First-principles data

With MACE-MPA-0 (machine-learned potential), we obtain for Zn$_3$As$_2$O$_8$ (C2/c) a formation enthalpy of -1.52 eV/atom.
With PBE, we obtain for Ti2Nb3MoN6 (Cm) a formation enthalpy of -1.13 eV/atom.
With LDA, we obtain for Hf2W (Cmmm) a formation enthalpy of 0.12 eV/atom.
Calculations on MgSnO3 (I4/mcm) with PBE yield a formation enthalpy of -1.67 eV/atom.
Calculations on Hf$_4$ZrCN$_4$ (R3m) with PET-OMat-S (machine-learned potential) yield a formation enthalpy of -1.67 eV/atom.
Calculations on ScFe$_2$Al$_2$O$_7$ (C2/c) with PBE+U yield a formation enthalpy of -2.79 eV/atom.
With MACE-MPA-0 (machine-learned potential), we obtain for NiAl$_7$ (C2/m) a formation enthalpy of -0.10 eV/atom.
Calculations on LaB12Pb (P4/mmm) with revTPSS (remark: doubtful: it includes the strain energy of another functional's geometry) yield a formation enthalpy of -0.22 eV/atom.
Calculations on MgCu6Zn (P4/mmm) with r2SCAN yield a formation enthalpy of -0.05 eV/atom.
With LDA, we obtain for Al$_4$Se$_3$S (Cm) a formation enthalpy of -0.78 eV/atom.
With PET-MAD-S 1.6 (machine-learned potential), we obtain for Ta$_2$Mo$_2$GeSi$_7$ (P4mm) a formation enthalpy of -0.38 eV/atom.
With r2SCAN, we obtain for TaMoN (P4/nmm) (remark: doubtful: it includes the strain energy of another functional's geometry) a formation enthalpy of -0.89 eV/atom.